Computed values

Formula, System, Theory, Density of states N(E) averaged over approximately EF ± 0.2 eV [states/eV per atom], Fermi-surface average of vF [10⁵ m/s], Strain energy [meV per atom], Average in-plane stress (tensile positive) [GPa]
tetragonal FeSi2, (001) in-plane biaxial strain of -0.8%, rev-vdW-DF2, 0.400, 2.545, 1.984, -3.087